Calculated properties

Q: What does r²SCAN+rVV10 give for TlNdTe2 (R-3m)?
A: The high-frequency edge of the phonon DOS is 160 cm⁻¹, the ω_LO,max at Γ is 160 cm⁻¹, the phonon band center is 81 cm⁻¹, the T_D derived from the average phonon frequency is 155 K, the largest gap in the phonon spectrum is 0 cm⁻¹ and the ZPE is 15.0 meV/atom.

Q: What does r²SCAN+U give for Cu2NiSiO5 (C2/m)?
A: The high-frequency edge of the phonon DOS is 1017 cm⁻¹, the ω_LO,max at Γ is 1001 cm⁻¹, the phonon band center is 405 cm⁻¹, the T_D derived from the average phonon frequency is 776 K, the largest gap in the phonon spectrum is 188 cm⁻¹ and the ZPE is 75.3 meV/atom.

Q: What does DFT (r2SCAN) give for Nb3Si (I-4)?
A: The high-frequency edge of the phonon DOS is 403 cm⁻¹, the phonon band center is 210 cm⁻¹, the T_D derived from the average phonon frequency is 403 K, the largest gap in the phonon spectrum is 89 cm⁻¹, the ZPE is 39.1 meV/atom and the constant-volume specific heat capacity at 298 K is 0.294 kJ/(kg K).
Experiment gives Nb3Si (A15, Pm-3n) a Debye temperature of 310 K.

Task: estimate the DFT (r2SCAN) result for La2Zn6Ge3 (P-62m).
Answer: high-frequency edge of the phonon DOS 245 cm⁻¹, phonon band center 135 cm⁻¹, T_D derived from the average phonon frequency 260 K, largest gap in the phonon spectrum 18 cm⁻¹, ZPE 25.2 meV/atom and constant-volume specific heat capacity at 298 K 0.297 kJ/(kg K)

Q: What does DFT (r2SCAN) give for LaPd (Cmcm)?
A: The high-frequency edge of the phonon DOS is 133 cm⁻¹, the phonon band center is 83 cm⁻¹, the T_D derived from the average phonon frequency is 160 K, the largest gap in the phonon spectrum is 0 cm⁻¹, the ZPE is 15.5 meV/atom and the constant-volume specific heat capacity at 298 K is 0.200 kJ/(kg K).

Task: estimate the r²SCAN+rVV10 result for C12H10MnN4O10 (C2/c).
Answer: high-frequency edge of the phonon DOS 3195 cm⁻¹, ω_LO,max at Γ 3195 cm⁻¹, phonon band center 945 cm⁻¹, T_D derived from the average phonon frequency 1812 K, largest gap in the phonon spectrum 399 cm⁻¹ and ZPE 175.7 meV/atom

Q: What does r²SCAN+rVV10 give for TiMoTe3F (P3m1) (remark: may be too low, without LO-TO splitting)?
A: The high-frequency edge of the phonon DOS is 404 cm⁻¹.

Q: What does r²SCAN+U give for GaMoF6 (R-3)?
A: The high-frequency edge of the phonon DOS is 643 cm⁻¹, the ω_LO,max at Γ is 643 cm⁻¹, the phonon band center is 303 cm⁻¹, the T_D derived from the average phonon frequency is 581 K, the largest gap in the phonon spectrum is 33 cm⁻¹ and the ZPE is 56.3 meV/atom.

Q: What does DFT (r2SCAN) give for orthorhombic MoB?
A: The high-frequency edge of the phonon DOS is 732 cm⁻¹, the phonon band center is 390 cm⁻¹, the T_D derived from the average phonon frequency is 748 K, the largest gap in the phonon spectrum is 181 cm⁻¹, the ZPE is 72.5 meV/atom and the constant-volume specific heat capacity at 298 K is 0.343 kJ/(kg K).
Measurements on MoB (phase not stated) find a Debye temperature of 553 K (calorimetric, low-temperature specific heat).

Task: estimate the DFT (r2SCAN) result for BaNd2Sc2O7 (P42/mnm).
Answer: high-frequency edge of the phonon DOS 711 cm⁻¹, phonon band center 301 cm⁻¹, T_D derived from the average phonon frequency 578 K, largest gap in the phonon spectrum 83 cm⁻¹, ZPE 56.0 meV/atom and constant-volume specific heat capacity at 298 K 0.391 kJ/(kg K)

Q: What does DFT (r2SCAN) give for MgMoN2 (P63/mmc)?
A: The high-frequency edge of the phonon DOS is 798 cm⁻¹, the ω_LO,max at Γ is 798 cm⁻¹, the phonon band center is 456 cm⁻¹, the T_D derived from the average phonon frequency is 874 K, the largest gap in the phonon spectrum is 55 cm⁻¹ and the ZPE is 84.8 meV/atom.

Task: estimate the DFT (r2SCAN) result for NbO(PO4) (P4/n).
Answer: high-frequency edge of the phonon DOS 1235 cm⁻¹, ω_LO,max at Γ 1227 cm⁻¹, phonon band center 492 cm⁻¹, T_D derived from the average phonon frequency 943 K, largest gap in the phonon spectrum 94 cm⁻¹ and ZPE 91.4 meV/atom